First-principles data

compound  case  method  remark  result
(2×1)-reconstructed silicon (100) surface with one bromine atom bonded to each dimer atom  one impact of a neutral 25 eV He atom, normal incidence, aimed 0.1 Å from the highest Si atom, on a line passing 0.77 Å from an Br 2.1 Å above the top and 0.10 Å from an Si at the top, slab at 0 K, depths below the host's highest atom, negative above it  r2SCAN molecular dynamics  one trajectory, not a mean  PE gain (t = 0.4 fs) 0.02 eV; PE gain (t = 2.2 fs) 0.19 eV; PE gain (t = 4.1 fs) 1.59 eV; PE gain (t = 6.2 fs) 8.58 eV; PE gain (t = 7.7 fs) 14.27 eV; PE gain (t = 8.8 fs) 12.47 eV
fluorinated (-111)-oriented surface of monoclinic-phase HfO2 with fluorine at 18.3 atoms per square nanometre  one impact of a neutral 25 eV Ar atom, incident 55° off normal, on a line 1.85 Å from F 1.2 Å above the top and 0.91 Å from F 0.9 Å above the top, slab at 0 K, depth measured down from the highest host atom, negative above it  r2SCAN molecular dynamics  the total energy wasn't well conserved; one trajectory, not a mean  PE gain (t = 165.5 fs) 10.15 eV; PE gain (t = 207.5 fs) 8.17 eV; PE gain (t = 249.5 fs) 10.49 eV